First-principles data

PbSCl (space group #12) by r2SCAN+rVV10 shifted to the HSE06 gap => refractive index at long wavelengths 2.44, electronic permittivity 5.94, refractive index at 589 nm 2.67, birefringence at long wavelengths 0.221, birefringence at 589 nm 0.222, onset of direct absorption at 1 per μm 2.23 eV
Sc2FeAgC (space group P4/mmm) by DFT (r2SCAN) => interband ε2 (0.5 eV) 54, interband ε2 (0.75 eV) 33, interband ε2 (1 eV) 17, interband ε2 (1.25 eV) 13, interband ε2 (1.5 eV) 13, interband ε2 (2 eV) 14
K₃Nb(O₂)₄ (space group #121) by DFT (r2SCAN) => distance to the next valence band 0.10 eV
Rb₃NaMnCl₆ (space group #166) by r2SCAN+U+rVV10 => field gradient Vzz (Cl) 4.01 ×10²¹ V/m², field gradient's asymmetry (Cl) 0.04, quadrupole coupling size (Cl) 7.92 MHz, highest NQR line (Cl) 3.96 MHz
MnTi3Sn2(PO4)6 (space group R3) by hybrid DFT (HSE06) => theoretical least direct gap 2.90 eV, theoretical band gap with spin-orbit coupling 2.89 eV
C₁₄H₁₅N₃ (space group #2) by r2SCAN+rVV10 shifted to the HSE06 gap => theoretical onset above band gap 0.06 eV, onset of direct absorption at 10 per μm 2.06 eV, efficiency of an ideal solar cell 0.5 μm thick by direct absorption 16.0 %
LaAg7Zn5 (space group Imm2) by DFT (r2SCAN) => elastic constant (C11) 149 GPa, elastic constant (C12) 66.9 GPa, elastic constant (C13) 61.7 GPa, elastic constant (C22) 145 GPa, elastic constant (C23) 66.8 GPa, elastic constant (C33) 155 GPa
beta-Zn₃(PO₄)₂ (space group #14) by DFT (r2SCAN) => bulk modulus 89 GPa